Calculated properties

Calculations on PdNiP4 (space group P-1, No. 2) with r2SCAN+D4 yield an enthalpy of formation of -0.46 eV/atom. Calculations on SnGa16Cd15O16N16 (space group P1, No. 1) with HSE yield an enthalpy of formation of -0.78 eV/atom. Calculations on Hf3Sc5Mg4N12 (space group C2/m, No. 12) with r²SCAN yield an enthalpy of formation of -1.75 eV/atom. Calculations on Hf9N8Te8 (space group R-3m) with r²SCAN yield an enthalpy of formation of -1.38 eV/atom. With r²SCAN, we obtain for KInSe2 (space group I4/mcm) an enthalpy of formation of -1.11 eV/atom. Calculations on PtNi2 (space group I4_1/amd, No. 141) with r²SCAN yield an enthalpy of formation of -0.10 eV/atom. With r²SCAN, we obtain for CsTa6Si6N15 (space group P-62m) an enthalpy of formation of -1.26 eV/atom. With rev-vdW-DF2, we obtain for NaCl-type SnTe an enthalpy of formation of -0.31 eV/atom. As measured, it has a formation enthalpy of -60.7 kJ/mol (298 K).